With DFT (r2SCAN), we obtain for BaAl2TeO6 (C2/c) a one-dimensional r.m.s. amplitude of vibration of barium atoms at 298 K of 0.088 Å, a one-dimensional r.m.s. amplitude of vibration of aluminum atoms at 298 K of 0.076 Å, a one-dimensional r.m.s. amplitude of vibration of tellurium atoms at 298 K of 0.080 Å and a one-dimensional r.m.s. amplitude of vibration of oxygen atoms at 298 K of 0.102 Å.
Calculations on GaCr3TiSe8 (R3m) with DFT (r2SCAN) yield a one-dimensional r.m.s. amplitude of vibration of gallium atoms at 298 K of 0.087 Å, a one-dimensional r.m.s. amplitude of vibration of chromium atoms at 298 K of 0.085 Å, a one-dimensional r.m.s. amplitude of vibration of titanium atoms at 298 K of 0.093 Å and a one-dimensional r.m.s. amplitude of vibration of selenium atoms at 298 K of 0.088 Å.
Calculations on BaNiIrO6 (P312) with r2SCAN+U yield a one-dimensional r.m.s. amplitude of vibration of barium atoms at 298 K of 0.097 Å, a one-dimensional r.m.s. amplitude of vibration of nickel atoms at 298 K of 0.073 Å, a one-dimensional r.m.s. amplitude of vibration of iridium atoms at 298 K of 0.071 Å and a one-dimensional r.m.s. amplitude of vibration of oxygen atoms at 298 K of 0.097 Å.
With DFT (r2SCAN), we obtain for orthorhombic sodium borofluoride a one-dimensional r.m.s. amplitude of vibration of sodium atoms at 298 K of 0.140 Å, a one-dimensional r.m.s. amplitude of vibration of boron atoms at 298 K of 0.122 Å and a one-dimensional r.m.s. amplitude of vibration of fluorine atoms at 298 K of 0.161 Å.
With DFT (r2SCAN), we obtain for Ba2TaN3 (C2/c) a one-dimensional r.m.s. amplitude of vibration of barium atoms at 298 K of 0.099 Å, a one-dimensional r.m.s. amplitude of vibration of tantalum atoms at 298 K of 0.072 Å and a one-dimensional r.m.s. amplitude of vibration of nitrogen atoms at 298 K of 0.110 Å.
With DFT (r2SCAN), we obtain for BaBiO2I (Cmcm) a one-dimensional r.m.s. amplitude of vibration of barium atoms at 298 K of 0.104 Å, a one-dimensional r.m.s. amplitude of vibration of bismuth atoms at 298 K of 0.097 Å, a one-dimensional r.m.s. amplitude of vibration of oxygen atoms at 298 K of 0.110 Å and a one-dimensional r.m.s. amplitude of vibration of iodine atoms at 298 K of 0.132 Å.
Calculations on GdO2 (C2/m) with DFT (r2SCAN) yield a one-dimensional r.m.s. amplitude of vibration of gadolinium atoms at 298 K of 0.065 Å and a one-dimensional r.m.s. amplitude of vibration of oxygen atoms at 298 K of 0.080 Å.
With DFT (r2SCAN), we obtain for half-Heusler LiAlSi a one-dimensional r.m.s. amplitude of vibration of lithium atoms at 298 K of 0.117 Å, a one-dimensional r.m.s. amplitude of vibration of aluminum atoms at 298 K of 0.082 Å and a one-dimensional r.m.s. amplitude of vibration of silicon atoms at 298 K of 0.078 Å.